Calculated properties

According to PBEsol ΔSCF on r²SCAN+rVV10 geometries, a surface Co atom (bonded to 7 Si, and to Ta of the adsorbate; 0.3 Å below the adsorbate-free surface's top heavy atom) beside intact adsorbed TaCl5 on pristine CoSi2(111) terminated by a complete Si–Co–Si triple layer (adsorption density 0.91 nm⁻²) (remark: its lab check passed, but had no case like this; at best metastable, as a reacted form is lower) has a core-level Co 2p3/2 binding-energy shift (relative to the substrate's own line) of 0.17 eV.

According to r²SCAN ΔSCF on r²SCAN+rVV10 geometries, a surface Co atom (bonded to H and 9 Co, and to S of the adsorbate; 0.1 Å above the adsorbate-free surface's top heavy atom) beside reacted PhSH (split into C6H5S (on Co) and H (on Co)) on Co(0001) (clean surface) (adsorption density 1.19 nm⁻²) (remark: its lab check passed, but had no case like this; other products may be lower; about the mean of a spin-split line) has a core-level Co 2p3/2 binding-energy shift (relative to the substrate's own line) of -0.08 eV, an initial-state part of the Co 2p3/2 shift (relative to the substrate's own line) of -0.13 eV and a final-state (screening) part of the Co 2p3/2 shift (relative to the substrate's own line) of 0.05 eV.

At the r²SCAN ΔSCF on r²SCAN+rVV10 geometries level, a Co atom (in C6H5CoO; bonded to 6 C, and to 2 Mo of the surface) of the adsorbed product of the step CoCp(CO)2 → Co(C5H5)(CO)* + CO* on Mo(110) (clean surface) (adsorption density 0.89 nm⁻²) (remark: not checked against measurements; the product may have lower forms; less sure for a transition metal in a compound) shows a core-level Co 2p3/2 binding-energy shift (relative to Co bonded to 7 C in gaseous CoCp(CO)2, after adding the adsorbate-free surface's work function) of -3.01 eV, an initial-state part of the Co 2p3/2 shift (relative to Co bonded to 7 C in gaseous CoCp(CO)2, after adding the adsorbate-free surface's work function) of 0.29 eV and a final-state (screening) part of the Co 2p3/2 shift (relative to Co bonded to 7 C in gaseous CoCp(CO)2, after adding the adsorbate-free surface's work function) of -3.30 eV.

According to RPBE ΔSCF on r²SCAN+rVV10 geometries, a Co atom (bonded to 10 C) of intact adsorbed CoCp2 on (2×2)-O/Ru(0001) (0.25 ML, hcp hollow) (adsorption density 0.99 nm⁻²) (remark: not checked against measurements; less sure for a transition metal in a compound) has a core-level Co 2p3/2 binding-energy shift (relative to Co bonded to 7 C in gaseous CoCp(CO)2, after adding the adsorbate-free surface's work function) of -1.84 eV.

At the r²SCAN ΔSCF on r²SCAN+rVV10 geometries level, a Co atom (bonded to 7 C, and to 2 Ir of the surface) of intact adsorbed CoCp(CO)2 on Ir(111) slab with a p(2×2) array of O adatoms in threefold fcc positions (¼ monolayer) (adsorption density 0.98 nm⁻²) (remark: not checked against measurements; partly dissociated, with a bond stretched by over 18%; at best metastable, as a reacted form is lower; a bond of the surface opens; less sure for a transition metal in a compound) shows a core-level Co 2p3/2 binding-energy shift (relative to Co bonded to 7 C in gaseous CoCp(CO)2, after adding the adsorbate-free surface's work function) of -2.03 eV, an initial-state part of the Co 2p3/2 shift (relative to Co bonded to 7 C in gaseous CoCp(CO)2, after adding the adsorbate-free surface's work function) of 1.20 eV and a final-state (screening) part of the Co 2p3/2 shift (relative to Co bonded to 7 C in gaseous CoCp(CO)2, after adding the adsorbate-free surface's work function) of -3.23 eV.

According to HSE06 ΔSCF on r²SCAN+rVV10 geometries, a Co atom (bonded to N and 3 C) of gaseous tricarbonyl(nitrosyl)cobalt (Co(CO)3(NO)) (molecule in vacuo) (remark: less sure for a transition metal in a compound) has a core-level Co 2p3/2 binding-energy shift (relative to Co bonded to 7 C in gaseous CoCp(CO)2) of 1.09 eV.

At the HSE06 ΔSCF on r²SCAN+rVV10 geometries level, a Co atom (bonded to 5 C and Co; one of 2 alike) of intact adsorbed dicobalt hexacarbonyl tert-butylacetylene on bare amorphous InGaZnO4 (coverage 0.86 per nm²) (remark: not checked against measurements; one small patch, and a learned potential made the glass; less sure for a transition metal in a compound) shows a core-level Co 2p3/2 binding-energy shift (relative to Co bonded to 5 C and Co in gaseous CCTBA) of -0.05 eV.

At the PBEsol ΔSCF on r²SCAN+rVV10 geometries level, a Co atom (bonded to 7 C) of intact adsorbed CoCp(CO)2 on clean α-Al2O3(0001) slab (adsorption density 0.73 nm⁻²) (remark: not checked against measurements; less sure, as electrons probably drifted into a level that the hole pulls down; less sure for a transition metal in a compound) shows a core-level Co 2p3/2 binding-energy shift (relative to Co bonded to 7 C in gaseous CoCp(CO)2) of 0.52 eV.